Crystal & Case & Theory & Remark & ⁶⁷Zn quadrupolar coupling constant C_Q [MHz] & EFG asymmetry parameter η \\
\hline
amorphous Ga-Zn oxide (Ga:Zn = 1:5) & Zn atom (bonded to 5 O; to 4 O without the defect; 2.56 Å from the defect) at an O vacancy holding two H (charge +2; as one H on metal and a hydroxyl; the missing O was bonded to 4 Zn; nearest metals Zn at 1.9 Å, Zn at 2.0 Å, Zn at 2.4 Å, Zn at 2.7 Å and Zn at 3.5 Å) & r²SCAN & such values missed their lab check; a learned potential made the glass & -23.7 & 0.72 \\
amorphous Ga-Zn mixed oxide with a molar Ga-to-Zn ratio of 1:2 & Zn atom (bonded to 4 O; 4.00 Å from the defect) at an O vacancy holding two H (charge 0; as two H on metals; the missing O was bonded to 2 Ga and 1 Zn; nearest metals Zn at 1.7 Å, Ga at 2.3 Å, Ga at 2.3 Å, Zn at 3.4 Å and Ga at 3.4 Å) & r²SCAN & such values missed their lab check; a learned potential made the glass & 30.9 & 0.54 \\